Calculated properties

GaSb (space group F-43m) doped with Ge to 1.1×10²¹ cm⁻³ (6.25% substitution of Sb), periodic doping with neutral atoms, cell held at the pristine r2SCAN+rVV10 size and shape
functional: DFT (r2SCAN)
mean stress-free linear lattice strain: -0.472 %
dopant-induced linear strain normalized to dopant density: -4.30 Å3

HfS2 in space group P-3m1 doped to 3.1×10²⁰ cm⁻³ with V on the Hf sublattice (2.08% of sites), bulk layered solid, periodic dopant array in the neutral charge state, lattice constrained to that of the undoped solid (r2SCAN+rVV10)
functional: r2SCAN+rVV10
remark: not checked against measurements
mean stress-free linear lattice strain: -0.128 %
fractional change in the c lattice constant if the supercell were relaxed: -0.077 %
eigenstrain perpendicular to the c axis: -0.153 %
dopant-induced linear strain normalized to dopant density: -4.12 Å3
theoretical ΔE_g from dopant-induced strain only: -0.014 eV

InGaZnO4 (space group R3m) doped with 1.4×10²¹ cm⁻³ Tl on 11.1% of the Zn sites, Ga and Zn each in their own layers, periodic dopant array in the neutral charge state, lattice constrained to that of the undoped crystal (r2SCAN)
functional: DFT (r2SCAN)
remark: not checked against measurements
mean stress-free linear lattice strain: 0.596 %
fractional change in the c lattice constant if the supercell were relaxed: 1.107 %
eigenstrain perpendicular to the c axis: 0.340 %
dopant-induced linear strain normalized to dopant density: 4.37 Å3
theoretical ΔE_g from dopant-induced strain only: -0.082 eV

GaSb (F-43m) with Hg on 3.12% of the Ga sites (5.5×10²⁰ cm⁻³), periodic array of neutral dopants, at the undoped r2SCAN+rVV10 lattice
functional: DFT (r2SCAN)
mean stress-free linear lattice strain: 0.151 %
dopant-induced linear strain normalized to dopant density: 2.76 Å3

2H-stacked WS2 (P63/mmc) in which hafnium substitutes for 4.17% of the tungsten atoms (impurity density 7.7×10²⁰ cm⁻³), bulk layered solid, periodic dopant array in the neutral charge state, lattice constrained to that of the undoped solid (r2SCAN+rVV10)
functional: r2SCAN+rVV10
remark: not checked against measurements
mean stress-free linear lattice strain: 0.085 %
fractional change in the c lattice constant if the supercell were relaxed: -0.972 %
eigenstrain perpendicular to the c axis: 0.613 %
dopant-induced linear strain normalized to dopant density: 1.10 Å3
theoretical ΔE_g from dopant-induced strain only: -0.058 eV

GaAs (F-43m) with Ti on 3.12% of the Ga sites (6.9×10²⁰ cm⁻³), periodic array of neutral dopants, at the undoped r2SCAN lattice, site symmetry -42m
functional: DFT (r2SCAN)
remark: another form is close in energy, and other methods may prefer it
mean stress-free linear lattice strain: 0.142 %
dopant-induced linear strain normalized to dopant density: 2.07 Å3

2H-MoS2 (P63/mmc) with Te on 1% of the S sites (3.7×10²⁰ cm⁻³), bulk layered crystal, periodic array of neutral dopants, at the undoped r2SCAN+rVV10 lattice
functional: r2SCAN+rVV10
remark: not checked against measurements
mean stress-free linear lattice strain: 0.188 %
fractional change in the c lattice constant if the supercell were relaxed: 0.378 %
eigenstrain perpendicular to the c axis: 0.093 %
dopant-induced linear strain normalized to dopant density: 5.10 Å3
theoretical ΔE_g from dopant-induced strain only: 0.019 eV

HfS2 (P-3m1) with Br on 2.08% of the S sites (6.2×10²⁰ cm⁻³), bulk layered crystal, periodic array of neutral dopants, at the undoped r2SCAN+rVV10 lattice
functional: r2SCAN+rVV10
remark: not checked against measurements
mean stress-free linear lattice strain: 0.100 %
fractional change in the c lattice constant if the supercell were relaxed: 0.392 %
eigenstrain perpendicular to the c axis: -0.046 %
dopant-induced linear strain normalized to dopant density: 1.61 Å3
theoretical ΔE_g from dopant-induced strain only: 0.015 eV